Simulation summary

DD-PBE0 on HSE06 geometries predicts that the complex formed by an O monovacancy and Mg replacing Hf in ferroelectric orthorhombic hafnium oxide (defect charge -1, S = 1/2, O position (3 × Hf, d_avg = 2.10 Å), ~C1 point symmetry) (remark: the electron may be partly the host's own) has a net spin on all the Hf atoms of 0.50 electrons, a net spin on all the Mg atoms of 0.13 electrons and a net spin on all the O atoms of 0.38 electrons.

PBEsol predicts that the band of the Si-O stretch of OH bonded to Si (the higher in wavenumber of 2 such; one mode per cell) at the reacting site after the step O-SiMe3* + SiH(NMe2)3 → O-SiH(NMe2)2* + SiMe3(NMe2) (earlier: SiMe3(NMe2) binds at O-H and loses NMe2 as HNMe2) on α-cristobalite SiO2(101) with a single-silanol density of 4.9 nm⁻² (1.6 nm² supercell) (remark: not checked against measurements; the product may have lower forms) has an infrared intensity (per cell, field normal to the surface) of 48 km/mol.